Relaxed structures from a DFT study of the etch step (*N)2(*NH)SiCl + HF(g) + NH3(g) → (*N)(*NH)SiClF + *NH + NH3(g) (HF breaking the Si-N back bond (to *N), with NH3 as the proton's relay) on β-Si3N4(0001) with 6.0 Cl and 6.0 NH per nm²

They can include metastable forms, forms that only their symmetry keeps from distorting, and reference structures, such as a clean host or a free molecule. Many lattices were held, and may come from another functional. Learned potentials proposed many of the starting structures, and made any amorphous part.

A slab (9 Cl, 1 F, 31 H, 61 N and 45 Si atoms), relaxed in r2SCAN+rVV10 with the first 60 atoms held:
147
Lattice="13.1581 0 0 -6.5791 11.3953 0 0 0 25" pbc="T T F"
H 10.907 0.976 6
H 6.859 1.361 6
H 1.971 1.461 6
H 4.328 4.775 6
H 0.28 5.159 6
H 8.55 5.26 6
H -2.251 8.573 6
H 6.859 8.958 6
H 1.971 9.058 6
H 4.546 1.866 6.36
H -0.657 2.727 6.36
H 9.269 3.005 6.359
H -2.033 5.664 6.36
H 5.922 6.525 6.36
H 2.689 6.803 6.359
H 4.546 9.463 6.36
H -0.657 10.323 6.36
H -3.89 10.602 6.359
N 8.772 0 7.197
Si 10.487 0.212 7.197
Si 7.731 1.379 7.197
Si 1.52 2.207 7.197
N -0.203 2.392 7.197
N 4.609 2.426 7.197
N 8.752 2.779 7.197
N 2.193 3.798 7.197
Si 3.908 4.011 7.197
Si 1.152 5.177 7.197
Si 8.099 6.006 7.197
N -1.97 6.225 7.197
N 6.376 6.191 7.197
N 2.173 6.577 7.197
N -4.386 7.597 7.197
Si -2.672 7.809 7.197
Si 7.731 8.975 7.197
Si 1.52 9.804 7.197
N -0.203 9.989 7.197
N 4.609 10.023 7.197
N -4.406 10.375 7.197
N 4.386 0 8.649
N 10.985 1.02 8.649
N 1.97 1.372 8.649
N 6.783 1.406 8.649
Si 5.059 1.591 8.649
Si -1.152 2.42 8.649
Si 9.251 3.586 8.649
N -2.193 3.799 8.649
N 4.406 4.818 8.649
N 0.203 5.205 8.649
N 8.549 5.171 8.649
Si -1.52 5.389 8.649
Si 5.427 6.218 8.649
Si 2.672 7.384 8.649
N 4.386 7.597 8.649
N -2.173 8.617 8.649
N 1.97 8.969 8.649
N 6.782 9.003 8.649
Si 5.059 9.188 8.649
Si -1.152 10.017 8.649
Si -3.908 11.183 8.649
N 8.772 -0.001 10.104
Si 10.489 0.206 10.098
Si 7.736 1.383 10.097
Si 1.51 2.21 10.097
N -0.216 2.389 10.101
N 4.617 2.419 10.096
N 8.754 2.79 10.097
N 2.192 3.798 10.103
Si 3.907 4.004 10.097
Si 1.156 5.182 10.099
Si 8.093 6.007 10.098
N -1.963 6.216 10.098
N 6.366 6.187 10.097
N 2.176 6.587 10.096
N -4.386 7.597 10.106
Si -2.669 7.801 10.097
Si 7.737 8.98 10.096
Si 1.512 9.806 10.097
N -0.215 9.985 10.098
N 4.617 10.015 10.096
N -4.404 10.387 10.097
N 6.784 1.389 11.548
N 4.389 4.825 11.548
N -2.192 8.622 11.549
N 1.98 8.977 11.549
N 6.785 8.986 11.548
N 4.385 0.001 11.646
N 10.97 1.022 11.551
N 1.982 1.385 11.55
Si 5.069 1.589 11.555
Si -1.159 2.411 11.566
Si 9.249 3.596 11.557
N -2.193 3.796 11.648
N 0.207 5.19 11.55
N 8.563 5.182 11.551
Si -1.509 5.383 11.558
Si 5.419 6.211 11.555
Si 2.671 7.393 11.554
N 4.387 7.597 11.642
Si 5.068 9.183 11.553
Si -1.163 10.01 11.555
Si -3.911 11.196 11.555
N -0.144 2.385 12.935
N 4.583 2.485 12.919
N 8.72 2.725 12.922
N 6.436 6.191 12.92
N -2.004 6.275 12.922
N 2.15 6.524 12.918
N -0.147 9.985 12.921
N 4.575 10.069 12.92
N -4.438 10.323 12.92
Si 10.46 0.213 12.989
Si 7.736 1.355 12.988
Si 1.536 2.227 12.99
Si 3.881 4.02 12.988
Si 1.153 5.161 12.998
Si 8.114 6.018 12.994
Si -2.694 7.813 12.989
Si 7.739 8.952 12.982
Si 1.531 9.817 12.987
N 2.191 3.801 13.057
N 8.77 7.596 13.064
N 2.187 11.39 13.055
H 4.578 1.955 13.783
H -0.584 2.67 13.806
H 9.194 2.976 13.782
H -1.984 5.752 13.79
H 5.968 6.419 13.79
H 2.6 6.793 13.784
H 4.534 9.524 13.773
H -0.602 10.264 13.782
H -3.959 10.573 13.776
Cl 10.948 1.098 14.78
Cl 2.086 1.346 14.784
Cl 6.722 1.348 14.792
Cl 4.383 4.894 14.794
Cl 8.617 5.145 14.793
Cl 0.149 5.165 14.786
Cl -2.195 8.7 14.79
Cl 2.042 8.947 14.794
Cl 6.725 8.954 14.797
H 6.592 11.251 16.403
F -0.556 2.823 16.678
H -0.343 1.896 16.927
N -0.043 0.382 17.271
H 0.83 0.242 17.767
H 5.796 11.363 17.829

A slab (9 Cl, 1 F, 31 H, 61 N and 45 Si atoms), relaxed in r2SCAN+rVV10 with the first 60 atoms held:
147
Lattice="13.1581 0 0 -6.5791 11.3953 0 0 0 25" pbc="T T F"
H 10.907 0.976 6
H 6.859 1.361 6
H 1.971 1.461 6
H 4.328 4.775 6
H 0.28 5.159 6
H 8.55 5.26 6
H -2.251 8.573 6
H 6.859 8.958 6
H 1.971 9.058 6
H 4.546 1.866 6.36
H -0.657 2.727 6.36
H 9.269 3.005 6.359
H -2.033 5.664 6.36
H 5.922 6.525 6.36
H 2.689 6.803 6.359
H 4.546 9.463 6.36
H -0.657 10.323 6.36
H -3.89 10.602 6.359
N 8.772 0 7.197
Si 10.487 0.212 7.197
Si 7.731 1.379 7.197
Si 1.52 2.207 7.197
N -0.203 2.392 7.197
N 4.609 2.426 7.197
N 8.752 2.779 7.197
N 2.193 3.798 7.197
Si 3.908 4.011 7.197
Si 1.152 5.177 7.197
Si 8.099 6.006 7.197
N -1.97 6.225 7.197
N 6.376 6.191 7.197
N 2.173 6.577 7.197
N -4.386 7.597 7.197
Si -2.672 7.809 7.197
Si 7.731 8.975 7.197
Si 1.52 9.804 7.197
N -0.203 9.989 7.197
N 4.609 10.023 7.197
N -4.406 10.375 7.197
N 4.386 0 8.649
N 10.985 1.02 8.649
N 1.97 1.372 8.649
N 6.783 1.406 8.649
Si 5.059 1.591 8.649
Si -1.152 2.42 8.649
Si 9.251 3.586 8.649
N -2.193 3.799 8.649
N 4.406 4.818 8.649
N 0.203 5.205 8.649
N 8.549 5.171 8.649
Si -1.52 5.389 8.649
Si 5.427 6.218 8.649
Si 2.672 7.384 8.649
N 4.386 7.597 8.649
N -2.173 8.617 8.649
N 1.97 8.969 8.649
N 6.782 9.003 8.649
Si 5.059 9.188 8.649
Si -1.152 10.017 8.649
Si -3.908 11.183 8.649
Si 10.482 0.2 10.086
Si 7.738 1.373 10.09
N -0.21 2.376 10.084
N 4.623 2.427 10.091
N 8.757 2.78 10.091
N 2.192 3.79 10.117
Si 3.902 4.008 10.096
Si 1.158 5.171 10.1
Si 8.094 6.008 10.095
N -1.957 6.215 10.1
N 6.368 6.191 10.095
N 2.17 6.586 10.092
N -4.383 7.599 10.109
Si -2.664 7.801 10.098
Si 7.744 8.991 10.09
Si 1.504 9.8 10.096
N -0.221 9.982 10.101
N 4.618 10.016 10.094
N -4.411 10.405 10.106
N 2.192 11.384 10.096
Si 1.52 2.191 10.155
N 10.957 1.017 11.537
N 6.793 1.356 11.537
Si 5.079 1.605 11.549
Si -1.149 2.393 11.531
Si 9.258 3.585 11.545
N 4.357 4.861 11.533
N 8.567 5.169 11.541
Si 5.413 6.219 11.545
Si 2.669 7.387 11.549
N 6.775 8.966 11.533
Si 5.065 9.185 11.547
N -2.185 3.783 11.635
N 0.216 5.177 11.561
Si -1.5 5.371 11.553
N 4.382 7.607 11.644
N -2.192 8.622 11.553
N 1.973 8.972 11.55
Si -1.177 10.025 11.557
Si -3.933 11.23 11.58
N 4.376 0.018 11.653
N 1.961 1.407 11.651
N -0.163 2.35 12.897
N 4.737 2.588 12.889
N 8.726 2.712 12.91
N 6.436 6.189 12.908
N -2.015 6.258 12.911
N 2.163 6.51 12.911
Si 7.738 8.907 12.947
N -0.158 9.988 12.927
N 4.599 10.081 12.926
N -4.452 10.269 12.9
Si 10.452 0.209 12.963
Si 7.736 1.346 12.976
Si 3.892 4.038 12.979
Si 1.175 5.141 13.003
Si 8.111 5.992 12.982
Si -2.693 7.798 12.981
Si 1.517 9.809 12.984
N 2.211 3.784 13.129
N 8.771 7.564 13.07
N 2.189 11.379 13.055
Si 1.509 2.211 13.261
H -0.67 2.694 13.704
H -3.911 10.466 13.735
H 4.738 2.062 13.754
H 9.163 2.992 13.779
H -1.982 5.742 13.782
H 5.958 6.341 13.789
H 2.64 6.759 13.768
H 4.474 9.509 13.753
H -0.608 10.297 13.781
Cl 2.943 1.036 14.593
Cl 10.915 1.098 14.804
Cl 6.756 1.332 14.802
Cl 4.4 4.941 14.793
Cl 8.594 5.117 14.796
Cl 0.14 5.288 14.787
Cl -2.195 8.673 14.793
Cl 2.049 8.934 14.787
Cl 6.709 8.889 14.795
F 0.895 2.46 14.971
H -6.225 10.989 15.716
H 0.627 1.289 15.778
N 0.47 0.389 16.36
H 1.296 0.226 16.93
H 12.794 0.469 16.935

A slab (9 Cl, 1 F, 31 H, 61 N and 45 Si atoms), relaxed in r2SCAN+rVV10 with the first 60 atoms held:
147
Lattice="13.1581 0 0 -6.5791 11.3953 0 0 0 25" pbc="T T F"
H 10.907 0.976 6
H 6.859 1.361 6
H 1.971 1.461 6
H 4.328 4.775 6
H 0.28 5.159 6
H 8.55 5.26 6
H -2.251 8.573 6
H 6.859 8.958 6
H 1.971 9.058 6
H 4.546 1.866 6.36
H -0.657 2.727 6.36
H 9.269 3.005 6.359
H -2.033 5.664 6.36
H 5.922 6.525 6.36
H 2.689 6.803 6.359
H 4.546 9.463 6.36
H -0.657 10.323 6.36
H -3.89 10.602 6.359
N 8.772 0 7.197
Si 10.487 0.212 7.197
Si 7.731 1.379 7.197
Si 1.52 2.207 7.197
N -0.203 2.392 7.197
N 4.609 2.426 7.197
N 8.752 2.779 7.197
N 2.193 3.798 7.197
Si 3.908 4.011 7.197
Si 1.152 5.177 7.197
Si 8.099 6.006 7.197
N -1.97 6.225 7.197
N 6.376 6.191 7.197
N 2.173 6.577 7.197
N -4.386 7.597 7.197
Si -2.672 7.809 7.197
Si 7.731 8.975 7.197
Si 1.52 9.804 7.197
N -0.203 9.989 7.197
N 4.609 10.023 7.197
N -4.406 10.375 7.197
N 4.386 0 8.649
N 10.985 1.02 8.649
N 1.97 1.372 8.649
N 6.783 1.406 8.649
Si 5.059 1.591 8.649
Si -1.152 2.42 8.649
Si 9.251 3.586 8.649
N -2.193 3.799 8.649
N 4.406 4.818 8.649
N 0.203 5.205 8.649
N 8.549 5.171 8.649
Si -1.52 5.389 8.649
Si 5.427 6.218 8.649
Si 2.672 7.384 8.649
N 4.386 7.597 8.649
N -2.173 8.617 8.649
N 1.97 8.969 8.649
N 6.782 9.003 8.649
Si 5.059 9.188 8.649
Si -1.152 10.017 8.649
Si -3.908 11.183 8.649
N 8.784 0.005 10.112
Si 10.503 0.221 10.108
Si 7.733 1.382 10.095
Si 1.504 2.211 10.101
N -0.218 2.412 10.112
N 4.599 2.417 10.086
N 8.753 2.784 10.092
N 2.187 3.796 10.141
Si 3.901 4.008 10.112
Si 1.153 5.185 10.111
Si 8.077 5.991 10.101
N -1.961 6.222 10.09
N 6.348 6.167 10.109
N 2.181 6.585 10.087
N 8.763 7.576 10.109
Si -2.678 7.8 10.091
Si 7.744 8.966 10.087
Si 1.52 9.809 10.095
N -0.208 9.985 10.095
N 4.629 10.027 10.101
N -4.356 10.326 10.073
N 1.895 1.268 11.485
N 6.771 1.389 11.536
Si 9.246 3.592 11.547
N 8.553 5.17 11.547
Si -1.514 5.39 11.545
Si 2.691 7.392 11.536
N -2.195 8.622 11.546
N 1.986 8.972 11.542
Si -1.159 10.008 11.548
Si -3.888 11.15 11.531
N 4.389 0 11.637
N 11.006 1.044 11.573
Si 5.054 1.604 11.55
Si -1.126 2.467 11.596
N 10.953 3.811 11.619
N 4.329 4.818 11.585
N 0.205 5.217 11.565
Si 5.395 6.188 11.573
N 4.402 7.613 11.639
N 6.801 9.017 11.551
Si 5.082 9.197 11.558
H 1.055 1.189 12.053
N 4.54 2.492 12.888
N 8.722 2.709 12.907
N 6.439 6.199 12.915
N -2.046 6.255 12.903
N 2.225 6.483 12.876
N -0.156 9.965 12.921
N 4.619 10.114 12.939
N -4.423 10.321 12.938
Si 10.421 0.227 12.975
Si 7.711 1.355 12.98
Si 3.78 3.992 13.041
Si 1.126 5.207 13.038
Si 8.112 6.01 12.985
Si -2.688 7.802 12.981
Si 7.752 8.929 12.982
Si 1.521 9.8 12.979
N 2.162 11.381 13.024
N -0.226 2.55 13.057
N -4.379 7.585 13.057
N 2.076 3.794 13.336
H 4.385 1.905 13.704
H -0.988 2.558 13.742
H 2.703 6.727 13.736
H -3.764 10.428 13.706
H 9.113 3.023 13.787
H -2.036 5.725 13.766
H 5.964 6.34 13.799
H 4.499 9.542 13.769
H -0.604 10.263 13.78
H 0.181 0.126 13.865
Si 1.201 2.501 14.16
N 0.649 0.657 14.595
Cl 10.753 1.101 14.849
Cl 6.697 1.357 14.764
Cl 4.431 4.941 14.782
Cl 8.61 5.137 14.791
Cl 0.136 5.689 14.78
Cl -2.203 8.695 14.785
Cl 2.073 8.93 14.765
Cl 6.723 8.886 14.789
H 1.388 0.082 14.983
H -0.045 0.804 15.329
Cl 2.988 1.814 15.348
F 0.458 3.019 15.489

A slab (9 Cl, 1 F, 31 H, 61 N and 45 Si atoms), relaxed in r2SCAN+rVV10 with the first 60 atoms held:
147
Lattice="13.1581 0 0 -6.5791 11.3953 0 0 0 25" pbc="T T F"
H 10.907 0.976 6
H 6.859 1.361 6
H 1.971 1.461 6
H 4.328 4.775 6
H 0.28 5.159 6
H 8.55 5.26 6
H -2.251 8.573 6
H 6.859 8.958 6
H 1.971 9.058 6
H 4.546 1.866 6.36
H -0.657 2.727 6.36
H 9.269 3.005 6.359
H -2.033 5.664 6.36
H 5.922 6.525 6.36
H 2.689 6.803 6.359
H 4.546 9.463 6.36
H -0.657 10.323 6.36
H -3.89 10.602 6.359
N 8.772 0 7.197
Si 10.487 0.212 7.197
Si 7.731 1.379 7.197
Si 1.52 2.207 7.197
N -0.203 2.392 7.197
N 4.609 2.426 7.197
N 8.752 2.779 7.197
N 2.193 3.798 7.197
Si 3.908 4.011 7.197
Si 1.152 5.177 7.197
Si 8.099 6.006 7.197
N -1.97 6.225 7.197
N 6.376 6.191 7.197
N 2.173 6.577 7.197
N -4.386 7.597 7.197
Si -2.672 7.809 7.197
Si 7.731 8.975 7.197
Si 1.52 9.804 7.197
N -0.203 9.989 7.197
N 4.609 10.023 7.197
N -4.406 10.375 7.197
N 4.386 0 8.649
N 10.985 1.02 8.649
N 1.97 1.372 8.649
N 6.783 1.406 8.649
Si 5.059 1.591 8.649
Si -1.152 2.42 8.649
Si 9.251 3.586 8.649
N -2.193 3.799 8.649
N 4.406 4.818 8.649
N 0.203 5.205 8.649
N 8.549 5.171 8.649
Si -1.52 5.389 8.649
Si 5.427 6.218 8.649
Si 2.672 7.384 8.649
N 4.386 7.597 8.649
N -2.173 8.617 8.649
N 1.97 8.969 8.649
N 6.782 9.003 8.649
Si 5.059 9.188 8.649
Si -1.152 10.017 8.649
Si -3.908 11.183 8.649
N 8.783 0.006 10.114
Si 10.502 0.222 10.108
Si 7.732 1.383 10.096
Si 1.505 2.211 10.1
N -0.217 2.413 10.111
N 4.599 2.417 10.087
N 8.753 2.785 10.093
N 2.187 3.796 10.141
Si 3.901 4.007 10.112
Si 1.153 5.185 10.111
Si 8.077 5.991 10.1
N -1.962 6.222 10.09
N 6.348 6.167 10.109
N 2.181 6.585 10.087
N 8.763 7.576 10.108
Si -2.678 7.8 10.091
Si 7.744 8.966 10.087
Si 1.52 9.81 10.095
N -0.208 9.985 10.095
N 4.628 10.027 10.101
N -4.354 10.325 10.072
N 1.9 1.268 11.48
N 6.769 1.392 11.538
Si 9.247 3.591 11.548
N 8.553 5.17 11.547
Si -1.515 5.389 11.545
Si 2.692 7.394 11.534
N -2.194 8.621 11.546
N 1.987 8.973 11.542
Si -1.158 10.007 11.548
Si -3.889 11.15 11.53
N 11.006 1.044 11.573
Si 5.051 1.604 11.552
Si -1.125 2.466 11.595
N 10.954 3.81 11.62
N 4.329 4.817 11.587
N 0.204 5.218 11.566
Si 5.395 6.188 11.572
N 4.403 7.613 11.637
N 6.801 9.019 11.551
Si 5.082 9.197 11.557
N -2.19 11.394 11.639
H 1.077 1.22 12.075
N 4.53 2.489 12.891
N 8.723 2.71 12.908
N 6.439 6.2 12.914
N -2.049 6.253 12.903
N 2.228 6.486 12.875
N -0.155 9.964 12.921
N 4.616 10.112 12.938
N -4.421 10.322 12.94
Si 10.42 0.226 12.974
Si 7.711 1.357 12.981
Si 3.777 3.992 13.043
Si 1.126 5.214 13.039
Si 8.112 6.011 12.984
Si -2.689 7.801 12.98
Si 7.751 8.932 12.981
Si 1.521 9.801 12.979
N 2.161 11.382 13.025
N -0.222 2.538 13.057
N -4.38 7.586 13.057
N 2.071 3.8 13.34
H 4.372 1.902 13.707
H -0.987 2.51 13.739
H 2.706 6.731 13.735
H -3.745 10.407 13.696
H 9.117 3.023 13.787
H -2.043 5.72 13.765
H 5.964 6.338 13.798
H 4.495 9.539 13.767
H -0.603 10.263 13.78
H 0.133 0.152 13.919
Si 1.194 2.515 14.172
N 0.664 0.663 14.619
Cl 10.762 1.094 14.85
Cl 6.695 1.361 14.764
Cl 4.432 4.946 14.781
Cl 8.608 5.139 14.791
Cl 0.136 5.704 14.778
Cl -2.203 8.695 14.783
Cl 2.073 8.931 14.766
Cl 6.722 8.889 14.788
H 1.428 0.075 14.932
H 0.039 0.8 15.413
Cl 2.979 1.851 15.376
F 0.436 3.035 15.49

A slab (9 Cl, 1 F, 31 H, 61 N and 45 Si atoms), relaxed in r2SCAN+rVV10 with the first 60 atoms held:
147
Lattice="13.1581 0 0 -6.5791 11.3953 0 0 0 25" pbc="T T F"
H 10.907 0.976 6
H 6.859 1.361 6
H 1.971 1.461 6
H 4.328 4.775 6
H 0.28 5.159 6
H 8.55 5.26 6
H -2.251 8.573 6
H 6.859 8.958 6
H 1.971 9.058 6
H 4.546 1.866 6.36
H -0.657 2.727 6.36
H 9.269 3.005 6.359
H -2.033 5.664 6.36
H 5.922 6.525 6.36
H 2.689 6.803 6.359
H 4.546 9.463 6.36
H -0.657 10.323 6.36
H -3.89 10.602 6.359
N 8.772 0 7.197
Si 10.487 0.212 7.197
Si 7.731 1.379 7.197
Si 1.52 2.207 7.197
N -0.203 2.392 7.197
N 4.609 2.426 7.197
N 8.752 2.779 7.197
N 2.193 3.798 7.197
Si 3.908 4.011 7.197
Si 1.152 5.177 7.197
Si 8.099 6.006 7.197
N -1.97 6.225 7.197
N 6.376 6.191 7.197
N 2.173 6.577 7.197
N -4.386 7.597 7.197
Si -2.672 7.809 7.197
Si 7.731 8.975 7.197
Si 1.52 9.804 7.197
N -0.203 9.989 7.197
N 4.609 10.023 7.197
N -4.406 10.375 7.197
N 4.386 0 8.649
N 10.985 1.02 8.649
N 1.97 1.372 8.649
N 6.783 1.406 8.649
Si 5.059 1.591 8.649
Si -1.152 2.42 8.649
Si 9.251 3.586 8.649
N -2.193 3.799 8.649
N 4.406 4.818 8.649
N 0.203 5.205 8.649
N 8.549 5.171 8.649
Si -1.52 5.389 8.649
Si 5.427 6.218 8.649
Si 2.672 7.384 8.649
N 4.386 7.597 8.649
N -2.173 8.617 8.649
N 1.97 8.969 8.649
N 6.782 9.003 8.649
Si 5.059 9.188 8.649
Si -1.152 10.017 8.649
Si -3.908 11.183 8.649
N 8.774 0.016 10.112
Si 10.494 0.22 10.108
Si 7.728 1.396 10.103
Si 1.51 2.207 10.097
N -0.217 2.413 10.116
N 4.6 2.42 10.09
N 8.763 2.791 10.101
N 2.181 3.802 10.142
Si 3.896 4.006 10.107
Si 1.152 5.191 10.113
Si 8.083 5.986 10.104
N -1.963 6.215 10.094
N 6.353 6.152 10.107
N 2.177 6.591 10.09
N 8.765 7.571 10.107
Si -2.679 7.798 10.092
Si 7.745 8.961 10.088
Si 1.515 9.82 10.09
N -0.211 9.986 10.094
N 4.62 10.028 10.092
N -4.351 10.318 10.066
N 1.943 1.277 11.45
Si 2.707 7.429 11.514
N -2.195 8.616 11.546
N 1.989 8.993 11.534
N 6.794 8.999 11.54
Si 5.084 9.192 11.541
Si -3.885 11.148 11.521
N 10.988 1.03 11.578
N 6.763 1.421 11.551
Si 5.038 1.6 11.559
Si -1.128 2.419 11.594
Si 9.263 3.589 11.564
N 4.326 4.819 11.584
N 0.208 5.246 11.586
N 8.56 5.166 11.556
Si -1.521 5.394 11.557
Si 5.4 6.188 11.565
N 4.413 7.607 11.603
Si -1.158 10.002 11.551
N -2.182 11.389 11.638
N -2.173 3.797 11.659
H 1.166 1.25 12.11
N 4.47 2.479 12.902
N 8.739 2.711 12.926
N 6.425 6.178 12.921
N -2.071 6.262 12.906
N 2.252 6.574 12.888
N -0.151 9.959 12.919
N 4.563 10.064 12.909
N -4.441 10.322 12.905
Si 10.427 0.196 12.992
Si 7.715 1.366 12.989
Si 3.778 4.012 13.03
Si 1.127 5.352 13.045
Si 8.104 6.015 12.991
Si -2.719 7.817 12.984
Si 7.727 8.959 12.988
Si 1.527 9.81 12.983
N 2.159 11.393 13.039
N -0.177 2.277 13.051
N 8.749 7.596 13.064
N 2.055 3.914 13.331
H -0.858 1.915 13.733
H 4.332 1.886 13.713
H 2.719 6.847 13.745
H 9.185 2.978 13.795
H -2.124 5.715 13.756
H 5.963 6.391 13.797
H 4.574 9.534 13.772
H -0.608 10.223 13.784
H -3.961 10.586 13.755
Si 1.131 2.701 14.062
Cl 6.674 1.375 14.765
Cl 4.427 4.87 14.809
Cl 8.607 5.14 14.796
Cl 0.13 5.787 14.783
Cl -2.216 8.702 14.784
Cl 2.054 8.96 14.788
Cl 6.711 8.975 14.788
Cl 10.882 0.982 14.856
Cl 2.323 1.246 14.91
F 0.405 3.087 15.429
H 0.08 1.652 17.225
H 0.176 0.066 17.575
N -0.411 0.888 17.68
H -0.429 1.103 18.671

A slab (9 Cl, 1 F, 31 H, 61 N and 45 Si atoms), relaxed in r2SCAN+rVV10 with the first 60 atoms held:
147
Lattice="13.1581 0 0 -6.5791 11.3953 0 0 0 25" pbc="T T F"
H 10.907 0.976 6
H 6.859 1.361 6
H 1.971 1.461 6
H 4.328 4.775 6
H 0.28 5.159 6
H 8.55 5.26 6
H -2.251 8.573 6
H 6.859 8.958 6
H 1.971 9.058 6
H 4.546 1.866 6.36
H -0.657 2.727 6.36
H 9.269 3.005 6.359
H -2.033 5.664 6.36
H 5.922 6.525 6.36
H 2.689 6.803 6.359
H 4.546 9.463 6.36
H -0.657 10.323 6.36
H -3.89 10.602 6.359
N 8.772 0 7.197
Si 10.487 0.212 7.197
Si 7.731 1.379 7.197
Si 1.52 2.207 7.197
N -0.203 2.392 7.197
N 4.609 2.426 7.197
N 8.752 2.779 7.197
N 2.193 3.798 7.197
Si 3.908 4.011 7.197
Si 1.152 5.177 7.197
Si 8.099 6.006 7.197
N -1.97 6.225 7.197
N 6.376 6.191 7.197
N 2.173 6.577 7.197
N -4.386 7.597 7.197
Si -2.672 7.809 7.197
Si 7.731 8.975 7.197
Si 1.52 9.804 7.197
N -0.203 9.989 7.197
N 4.609 10.023 7.197
N -4.406 10.375 7.197
N 4.386 0 8.649
N 10.985 1.02 8.649
N 1.97 1.372 8.649
N 6.783 1.406 8.649
Si 5.059 1.591 8.649
Si -1.152 2.42 8.649
Si 9.251 3.586 8.649
N -2.193 3.799 8.649
N 4.406 4.818 8.649
N 0.203 5.205 8.649
N 8.549 5.171 8.649
Si -1.52 5.389 8.649
Si 5.427 6.218 8.649
Si 2.672 7.384 8.649
N 4.386 7.597 8.649
N -2.173 8.617 8.649
N 1.97 8.969 8.649
N 6.782 9.003 8.649
Si 5.059 9.188 8.649
Si -1.152 10.017 8.649
Si -3.908 11.183 8.649
N 8.774 0.015 10.112
Si 10.493 0.219 10.106
Si 7.728 1.395 10.102
Si 1.511 2.207 10.097
N -0.216 2.413 10.116
N 4.601 2.421 10.089
N 8.763 2.79 10.101
N 2.181 3.802 10.141
Si 3.896 4.007 10.107
Si 1.152 5.19 10.113
Si 8.083 5.986 10.104
N -1.963 6.215 10.094
N 6.353 6.151 10.107
N 2.176 6.592 10.091
N 8.765 7.57 10.106
Si -2.679 7.799 10.092
Si 7.745 8.961 10.088
Si 1.515 9.82 10.09
N -0.211 9.986 10.094
N 4.619 10.028 10.093
N -4.351 10.318 10.067
N 1.947 1.279 11.449
N 6.763 1.419 11.549
Si 2.706 7.429 11.515
N -2.196 8.618 11.545
N 1.989 8.993 11.534
N 6.793 8.997 11.539
Si 5.085 9.193 11.542
Si -3.885 11.147 11.522
N 10.985 1.032 11.577
Si 5.038 1.601 11.557
Si -1.126 2.418 11.595
Si 9.264 3.589 11.564
N 4.324 4.821 11.584
N 0.208 5.243 11.586
N 8.561 5.166 11.555
Si -1.521 5.395 11.558
Si 5.4 6.189 11.565
N 4.412 7.608 11.606
Si -1.159 10.002 11.55
N -2.182 11.39 11.638
N -2.172 3.796 11.662
H 1.168 1.25 12.106
N 4.477 2.483 12.901
N 8.735 2.711 12.924
N 6.426 6.176 12.92
N -2.07 6.265 12.905
N 2.248 6.575 12.89
N -0.153 9.957 12.92
N 4.564 10.068 12.909
N -4.444 10.323 12.904
Si 10.422 0.195 12.984
Si 7.712 1.366 12.987
N -0.169 2.265 13.049
Si 3.779 4.013 13.03
Si 1.127 5.347 13.045
Si 8.105 6.018 12.988
Si -2.72 7.82 12.983
Si 7.723 8.96 12.992
Si 1.524 9.809 12.982
N 2.156 11.392 13.037
N 8.749 7.598 13.06
N 2.056 3.913 13.331
H -0.845 1.896 13.729
H 4.329 1.888 13.708
H 2.72 6.842 13.745
H 9.168 2.989 13.796
H -2.12 5.72 13.758
H 5.968 6.405 13.794
H 4.587 9.542 13.775
H -0.612 10.218 13.785
H -3.988 10.606 13.761
Si 1.14 2.691 14.06
Cl 6.676 1.375 14.765
Cl 4.427 4.873 14.809
Cl 8.609 5.142 14.794
Cl 0.127 5.773 14.784
Cl -2.217 8.702 14.784
Cl 2.052 8.96 14.789
Cl 6.708 8.977 14.784
Cl 10.86 1.002 14.851
Cl 2.354 1.255 14.902
F 0.406 3.065 15.428
H 0.012 1.416 17.077
N -0.08 0.451 17.382
H 12.198 0.387 17.881
H 0.651 0.299 18.069
